First-principles data

Task: estimate the transition-state theory on rev-vdW-DF2//r2SCAN+rVV10 result for the reaction RuCpEt(CO)2 → Ru(C5H5)(CO)2* + Et* (RuCpEt(CO)2 = dicarbonyl(cyclopentadienyl)(ethyl)ruthenium) on clean TiN(100) (10 Pa gas pressure, 1.16 nm² cell) (remark: this method missed its lab check on sticking probabilities; a structure isn't fully relaxed).
Answer: log10 of the net rate per site in s⁻¹, ignoring competing reactions (150 °C) 0.1, log10 of the net rate per site in s⁻¹, ignoring competing reactions (250 °C) 0.1, log10 of the net rate per site in s⁻¹, ignoring competing reactions (350 °C) -0.3 and log10 of the net rate per site in s⁻¹, ignoring competing reactions (450 °C) -2.1

Q: What does transition-state theory on r2SCAN+rVV10 give for the reaction O-H* + HfCl4 → O-HfCl3* + HCl at a full inhibitor layer of 1-hexyne (bound by BuCCH + OH* → C6H9* + H2O; 5.0 per nm²), less one molecule per cell, on a-HfO2 (6.7 OH/nm²) (10 Pa gas pressure, 1.19 nm² cell) (remark: not checked against measurements; from a constrained structure, not a true saddle; one patch of a glass that a learned potential made; the separated products may be too high; the true top may be higher; with estimated vibrations)?
A: The log10 of the net rate per site in s⁻¹, ignoring competing reactions (150 °C) is 3.6, the log10 of the net rate per site in s⁻¹, ignoring competing reactions (250 °C) is 2.8 and the log10 of the net rate per site in s⁻¹, ignoring competing reactions (350 °C) is 2.1.

Task: estimate the transition-state theory on rev-vdW-DF2//r2SCAN+rVV10 result for the reaction Si(OH)(OtBu)3 → Si(OH)(OtBu)2* + OtBu* (Si(OH)(OtBu)3 = tris(tert-butoxy)(hydroxy)silane) at a full inhibitor layer of aniline (bound by aniline → C6H6N* + ½ H2; 1.9 per nm²) on clean ruthenium (0001) surface (10 Pa gas pressure, 1.57 nm² cell) (remark: not checked against measurements; from a constrained structure, not a true saddle; the final products' energy is unknown; the inhibitors move aside, over an unknown barrier; with estimated vibrations).
Answer: log10 of the net rate per site in s⁻¹, ignoring competing reactions (150 °C) -33.4, log10 of the net rate per site in s⁻¹, ignoring competing reactions (250 °C) -27.7 and log10 of the net rate per site in s⁻¹, ignoring competing reactions (350 °C) -23.9

Task: estimate the transition-state theory on r2SCAN+rVV10 result for the reaction [C2H3O2]* + HfCp(OMe)3 → OMe* + [C2H3O2]Hf(C5H5)(OMe)2* (HfCp(OMe)3 = (cyclopentadienyl)trimethoxohafnium) at a full inhibitor layer of acetic acid (bound by AcOH → C2H3O2* + ½ H2; 6.7 per nm²) on clean copper (111) surface (10 Pa gas pressure, 1.48 nm² cell) (remark: not checked against measurements; a higher saddle may lie on the way; a product has no bond to the surface, and might desorb; a surface atom is drawn up, over an unknown barrier; from a constrained structure, not a true saddle; the product can fall back, so it assumes a further step that takes 1 s; with estimated vibrations).
Answer: log10 of the net rate per site in s⁻¹, ignoring competing reactions (150 °C) -35.5, log10 of the net rate per site in s⁻¹, ignoring competing reactions (250 °C) -31.8 and log10 of the net rate per site in s⁻¹, ignoring competing reactions (350 °C) -29.3

Task: estimate the transition-state theory on optB88-vdW//r2SCAN+rVV10 result for the reaction WF6 → WF5* + F* at a full inhibitor layer of acetylacetone (enol) (bound by Hacac → C5H7O2* + ½ H2; 2.7 per nm²), less one molecule per cell, on clean tungsten (110) surface (10 Pa gas pressure, 1.48 nm² cell) (remark: not checked against measurements; an unconfirmed saddle; with estimated vibrations).
Answer: log10 of the net rate per site in s⁻¹, ignoring competing reactions (250 °C) 4.1, log10 of the net rate per site in s⁻¹, ignoring competing reactions (400 °C) 4.1 and log10 of the net rate per site in s⁻¹, ignoring competing reactions (550 °C) 4.0

Q: What does transition-state theory on ωB97M-V//r2SCAN+rVV10 give for the reaction AlH3(NMe3) → AlH3* + NMe3 (AlH3(NMe3) = trihydrido(trimethylamine)aluminium) on a-SiO2 (4.1 OH/nm²) (10 Pa gas pressure, 1.45 nm² cell) (remark: r2SCAN+rVV10 missed its lab check on sticking probabilities; one patch of a glass that a learned potential made; the saddle may be that of another motion; the slab has a lower form)?
A: The log10 of the net rate per site in s⁻¹, ignoring competing reactions (150 °C) is 0.7, the log10 of the net rate per site in s⁻¹, ignoring competing reactions (250 °C) is 1.4, the log10 of the net rate per site in s⁻¹, ignoring competing reactions (350 °C) is 1.6 and the log10 of the net rate per site in s⁻¹, ignoring competing reactions (450 °C) is 1.7.

Task: estimate the transition-state theory on r2SCAN+rVV10 result for the reaction Ru(EtCp)2 → C14H17Ru* + H* (by C-H scission, with the H going to the surface's O; Ru(EtCp)2 = bis(ethylcyclopentadienyl)ruthenium) on Mo(110), with half a layer of O in threefold hollows (2×1) (1.12 nm² cell, gas at 10 Pa) (remark: this method missed its lab check on sticking probabilities; crowded by its periodic images; the product can fall back, so it assumes a further step that takes 1 s; with estimated vibrations).
Answer: log10 of the net rate per site in s⁻¹, ignoring competing reactions (150 °C) -2.7, log10 of the net rate per site in s⁻¹, ignoring competing reactions (250 °C) -4.8, log10 of the net rate per site in s⁻¹, ignoring competing reactions (350 °C) -6.3 and log10 of the net rate per site in s⁻¹, ignoring competing reactions (450 °C) -7.4

Q: What does transition-state theory on rev-vdW-DF2//r2SCAN+rVV10 give for the reaction O-[C6H11]* + Ru(EtCp)2 → O-Ru(EtCp)* + [C6H11]EtCp (Ru(EtCp)2 = bis(ethylcyclopentadienyl)ruthenium) at a full inhibitor layer of 3-hexyne (bound by hexyne + H* → C6H11*; 2.8 per nm²) on Co native oxide surface model: wurtzite CoO(0001), 5.7 OH/nm², all bridging (10 Pa gas pressure, 1.40 nm² cell) (remark: not checked against measurements; from a constrained structure, not a true saddle; the final products' energy is unknown; this method nearly closes the oxide's gap; with estimated vibrations)?
A: The log10 of the net rate per site in s⁻¹, ignoring competing reactions (150 °C) is -69.8, the log10 of the net rate per site in s⁻¹, ignoring competing reactions (250 °C) is -56.6 and the log10 of the net rate per site in s⁻¹, ignoring competing reactions (350 °C) is -47.7.